Simulation summary

At the transition-state theory on HSE06-D3(BJ)//r²SCAN+rVV10 level, the reaction [C3H4F3S]* + MoO2Cl2 → Cl* + [C3H4F3S]MoO2Cl at a full inhibitor layer of CF3C2H4SH (bound by CF3C2H4SH + OH* → C3H4SF3* + H2O; 2.7 per nm²), less one molecule per cell, on a-Al₂O₃ (7.2 OH/nm²) (1.11 nm² supercell, gas pressure 10 Pa) (remark: not checked against measurements; an unconfirmed saddle; one patch of a glass that a learned potential made; other bonds change too; the slab has a lower form; with estimated vibrations) shows a log10 of the net rate per site in s⁻¹, ignoring competing reactions (250 °C) of 4.2, a log10 of the net rate per site in s⁻¹, ignoring competing reactions (400 °C) of 4.2 and a log10 of the net rate per site in s⁻¹, ignoring competing reactions (550 °C) of 4.1.
At the transition-state theory on r²SCAN+rVV10 level, the reaction O-H* + SiH3Me → O-SiH2Me* + H2 (SiH3Me = methylsilane) on methylated amorphous SiO₂ with 2.8 × 10¹⁴ Si-CH₃/cm² and 1.4 × 10¹⁴ OH/cm² (SiOCH model) (1.45 nm² supercell, gas pressure 10 Pa) (remark: this method missed its lab check on sticking probabilities; one patch of a glass that a learned potential made; the slab may have a lower form) shows a log10 of the net rate per site in s⁻¹, ignoring competing reactions (150 °C) of -13.3, a log10 of the net rate per site in s⁻¹, ignoring competing reactions (250 °C) of -10.7, a log10 of the net rate per site in s⁻¹, ignoring competing reactions (350 °C) of -8.8 and a log10 of the net rate per site in s⁻¹, ignoring competing reactions (450 °C) of -7.5.
At the transition-state theory on optB88-vdW//r²SCAN+rVV10 level, the reaction Ru(tmm)(CO)3 → Ru(tmm)(CO)2* + CO* (Ru(tmm)(CO)3 = tricarbonyl(trimethylenemethane)ruthenium) at a full inhibitor layer of ethanethiol (bound by EtSH → C2H5S* + ½ H2; 5.0 per nm²), less one molecule per cell, on bare TiN(100) (1.78 nm² cell, gas at 10 Pa) (remark: not checked against measurements; a higher saddle may lie on the way; from a constrained structure, not a true saddle; with estimated vibrations) shows a log10 of the net rate per site in s⁻¹, ignoring competing reactions (150 °C) of -16.1, a log10 of the net rate per site in s⁻¹, ignoring competing reactions (250 °C) of -13.4 and a log10 of the net rate per site in s⁻¹, ignoring competing reactions (350 °C) of -11.7.
According to transition-state theory on r²SCAN+rVV10, the reaction [CH3O3S]* + HfCp(NMe2)3 → NMe2* + [CH3O3S]Hf(C5H5)(NMe2)2 (HfCp(NMe2)3 = (cyclopentadienyl)tris(dimethylamido)hafnium) at a full inhibitor layer of methanesulfonic acid (bound by MeSO3H + NH2* → CH3SO3* + NH3; 3.4 per nm²) on amorphous Si₃N₄ surface with 4.3 NH₂ nm⁻² and 4.3 NH nm⁻² (1.16 nm² supercell, gas pressure 10 Pa) (remark: not checked against measurements; from a constrained structure, not a true saddle; its edge-sharing tetrahedra may be unusually reactive; one patch of a glass that a learned potential made; the final products' energy is unknown; the slab has a lower form; with estimated vibrations) has a log10 of the net rate per site in s⁻¹, ignoring competing reactions (150 °C) of -43.8, a log10 of the net rate per site in s⁻¹, ignoring competing reactions (250 °C) of -36.3 and a log10 of the net rate per site in s⁻¹, ignoring competing reactions (350 °C) of -31.1.
At the transition-state theory on r²SCAN+rVV10 level, the reaction RuO4 → RuO3* + O* on bare Ru(0001) (1.01 nm² cell, gas at 10 Pa) (remark: this method missed its lab check on sticking probabilities; a higher saddle may lie on the way; a lower, reacted state exists; other bonds change too; the path was followed in a higher electronic state) shows a log10 of the net rate per site in s⁻¹, ignoring competing reactions (150 °C) of 4.3, a log10 of the net rate per site in s⁻¹, ignoring competing reactions (250 °C) of 4.3, a log10 of the net rate per site in s⁻¹, ignoring competing reactions (350 °C) of 4.2 and a log10 of the net rate per site in s⁻¹, ignoring competing reactions (450 °C) of 4.2.
According to transition-state theory on optB88-vdW//r²SCAN+rVV10, the reaction O-H* + Ru(cymene)(chd) → O-Ru(cymene)(chd·H)* (Ru(cymene)(chd) = (1,3-cyclohexadiene)(p-cymene)ruthenium) on amorphous HfO2 with 6.7 OH per nm² (1.19 nm² cell, gas at 10 Pa) (remark: r2SCAN+rVV10 missed its lab check on sticking probabilities; a lower path may exist; one patch of a glass that a learned potential made; the product can fall back, so it assumes a further step that takes 1 s) has a log10 of the net rate per site in s⁻¹, ignoring competing reactions (150 °C) of -6.5, a log10 of the net rate per site in s⁻¹, ignoring competing reactions (250 °C) of -5.9, a log10 of the net rate per site in s⁻¹, ignoring competing reactions (350 °C) of -7.3 and a log10 of the net rate per site in s⁻¹, ignoring competing reactions (450 °C) of -8.5.
According to transition-state theory on r²SCAN+rVV10, the reaction Hf(NO3)4 → HfN4O12* (with its ring open) at a full inhibitor layer of butanethiol (bound by BuSH → C4H9S* + ½ H2; 6.1 per nm²) on pristine Cu(111) (1.48 nm² supercell, gas pressure 10 Pa) (remark: not checked against measurements; a higher saddle may lie on the way; a product has no bond to the surface, and might desorb; a surface atom is drawn up, over an unknown barrier; an unconfirmed saddle; with estimated vibrations) has a log10 of the net rate per site in s⁻¹, ignoring competing reactions (150 °C) of -27.0, a log10 of the net rate per site in s⁻¹, ignoring competing reactions (250 °C) of -22.1 and a log10 of the net rate per site in s⁻¹, ignoring competing reactions (350 °C) of -18.7.
According to transition-state theory on rev-vdW-DF2//r²SCAN+rVV10, the reaction HfCp(NMe2)3 → C11H22HfN3* + H* (by C-H scission; HfCp(NMe2)3 = (cyclopentadienyl)tris(dimethylamido)hafnium) at a full inhibitor layer of butanethiol (bound by BuSH → C4H9* + S* + ½ H2; 2.7 per nm²) on pristine W(110) (1.48 nm² supercell, gas pressure 10 Pa) (remark: not checked against measurements; an unconfirmed saddle; assumes that the H is carried off; the inhibitors move aside, over an unknown barrier; with estimated vibrations) has a log10 of the net rate per site in s⁻¹, ignoring competing reactions (150 °C) of -14.9, a log10 of the net rate per site in s⁻¹, ignoring competing reactions (250 °C) of -13.4 and a log10 of the net rate per site in s⁻¹, ignoring competing reactions (350 °C) of -12.4.